First-principles data

## MnFeO$_{3}$ [R3c], under 3 GPa pressure
r2SCAN results
calculated energy band gap: 0.00 eV

## NaCuTiN$_{2}$ [P$\bar{4}$m2]
HSE06 results
calculated energy band gap: 2.07 eV

## ZnGa$_{2}$O$_{4}$ spinel, [111] axis strained uniaxially by +1.2%
PBEsol results
calculated energy band gap: 2.40 eV

## Zr2PtSe6, sheet, on the lattice of HfZr2Se6
HSE06 results
calculated energy band gap: 1.45 eV

## SnCdO2 [P4mm], at 4 GPa
GLLB-SC results
calculated energy band gap: 1.39 eV

## TiTaNb$_{2}$Co$_{8}$ [R3m], biaxially strained by +1.5% in the (0001) plane
PBEsol results
calculated energy band gap: 0.00 eV

## In$_{2}$Ga$_{2}$NAs$_{3}$ [R3m]
PBE results
calculated energy band gap: 0.00 eV

## SrSnO$_{3}$ [Imma]
rev-vdW-DF2 results
calculated energy band gap: 1.45 eV
observed: SrSnO3 (Pnma): optical gap = 3.88 eV (298 K, direct allowed, undoped sample, UV-visible absorption)